Simulation summary

[ωB97M-V//PBE0-D3(BJ)] gas-phase reaction Ti(OMe)4(py) → Ti(OMe)4 + pyridine, py: pyridine (remark: not checked against measurements): bond dissociation enthalpy at 298 K = 52.3 kJ/mol, Gibbs energy of reaction at 298 K and 1 bar = 0.0 kJ/mol, Gibbs energy of reaction at 500 K and 1 bar = -35 kJ/mol, Gibbs energy of reaction at 700 K and 1 bar = -69 kJ/mol
[LAK ΔSCF on r²SCAN geometries] reduced-density amorphous InGaZnO4 (ρ = 4.75 g cm⁻³), O atom (neighbours Zn at 2.04 Å (which has 4 O), In at 2.11 Å (5 O), In at 2.15 Å (6 O), In at 2.20 Å (5 O)), undefected host, quenched structure no. 5 (remark: not checked against measurements; a learned potential made the glass): core-level O 1s binding-energy shift (relative to its element's mean in the defect-free film) = -0.30 eV